Simulation summary

We ran r²SCAN on neutral vanadium on the Ta site in Ta<sub>2</sub>VC<sub>3</sub> [P-3m1, #164] (24-atom cell) and found that its N(E) within ~0.4 eV of E<sub>F</sub> is 0.393 states/eV per atom.